First-principles data

formula, symmetry, system, theory, remark, "lowest-lying phonon scattering resonance frequency, phase-shift derived, sharp or broad [THz]"
C (carbon), Fd-3m, "B(i), electrically neutral, paramagnetic with 1 unpaired e⁻", HSE06 (partly with r2SCAN force constants) + T-matrix, "not checked against measurements; leaves out scattering by the defect's spin or reorientation; from a small supercell, whose images affect the defect strongly", 10
zinc-blende GeSi, F-43m, "Sn(Si), ordered host, defect in charge state 0", PBEsol (partly with r2SCAN force constants) + T-matrix, "not checked against measurements; the real, disordered material conducts heat much less well", 2.0
zinc-blende indium(III) arsenide, F-43m, "C(As), in the q = -1 charge state", PBEsol (partly with r2SCAN force constants) + T-matrix, not checked against measurements; the defect's scattering is probably a little low; a charged defect's resonance can depend on the cell's size; the host's gap nearly or wholly closes in this functional, 2.2
β-gallia, -, "Cr(Ga), octahedral Ga site, neutral charge state with 3 unpaired electrons", r2SCAN + T-matrix, not checked against measurements; leaves out scattering by the defect's spin or reorientation, 5.3
w-aluminium nitride, -, "O(i), neutral charge state", PBEsol (partly with r2SCAN force constants) + T-matrix, not checked against measurements, 4.7
4H-SiC, P63mc, "Ti on C's site, 4H polytype, hexagonal (h) C site, charge +2, Ti relaxed off the site, like an interstitial beside a vacancy", HSE06 (partly with r2SCAN force constants) + T-matrix, "not checked against measurements; the defect's scattering is probably a little low; a charged defect's resonance can depend on the cell's size; from a small supercell, whose images affect the defect strongly", 4.9
rock-salt magnesia, -, "As(O), electrically neutral, paramagnetic with 1 unpaired e⁻", HSE06 (partly with r2SCAN force constants) + T-matrix, not checked against measurements; leaves out scattering by the defect's spin or reorientation, 4.4
cubic boron monoarsenide, -, "Zr(B), net charge +1, off-centre Zr in the optimised geometry", PBEsol (partly with r2SCAN force constants) + T-matrix, "not checked against measurements; from a small supercell, whose images affect the defect strongly", 3.1
alpha-Al2O3, R-3c, "interstitial C, charge -2", r2SCAN + T-matrix, not checked against measurements; the defect's scattering is probably a little low; a charged defect's resonance can depend on the cell's size, 3.9
ZnInGaO4 (IGZO), R3m, "Sc(In), ordered host, defect in charge state 0", HSE06 (partly with r2SCAN force constants) + T-matrix, "not checked against measurements; the real, disordered material conducts heat much less well", 3.3
wurtzite GaN, P63mc, "Si on Ga's site, charge +1", r2SCAN + T-matrix, not checked against measurements; the defect's scattering is probably a little low; a charged defect's resonance can depend on the cell's size, 7.5
zinc-blende GaAs, F-43m, "Br on As's site, charge +2", PBEsol (partly with r2SCAN force constants) + T-matrix, not checked against measurements; the defect's scattering is probably a little low; a charged defect's resonance can depend on the cell's size, 2.9
zinc-blende gallium(III) phosphide, -, "Hf(Ga), in the q = +1 charge state", HSE06 (partly with r2SCAN force constants) + T-matrix, "not checked against measurements; the defect's scattering is probably a little low; a charged defect's resonance can depend on the cell's size; from a small supercell, whose images affect the defect strongly", 2.1
cassiterite (stannic oxide), -, "Hf(Sn), neutral charge state", r2SCAN + T-matrix, not checked against measurements, 2.7
bixbyite indium sesquioxide, -, "W(In), In site with C2 symmetry, charge state +3", PBEsol (partly with r2SCAN force constants) + T-matrix, not checked against measurements; the defect's scattering is probably a little low; a charged defect's resonance can depend on the cell's size, 2.7